{"compound": "Cu2Al3", "space_group": "P-3m1, #164", "method": "EAM (force field)", "volume [Å³ per atom]": 16.0}
{"compound": "Mo3As", "space_group": "Pm-3n, #223", "method": "r2SCAN meta-GGA", "remark": "doubtful", "density of states within about 0.2 eV of the Fermi level [states/eV per atom]": 0.626}
{"compound": "AgZn2AlTe4", "space_group": "I-42m, #121", "method": "r2SCAN meta-GGA", "remark": "without LO-TO splitting", "highest zone-center phonon frequency [cm⁻¹]": 311}
{"compound": "HfPtNiAl", "space_group": "F-43m, #216", "method": "DFT (PBEsol)", "density of states within about 0.2 eV of the Fermi level [states/eV per atom]": 0.623, "mean Fermi velocity [10⁵ m/s]": 4.443, "Drude plasma energy (mean over directions) [eV]": 4.776, "resistivity times mean free path, ρλ (mean over directions) [10⁻¹⁶ Ω m²]": 10.18}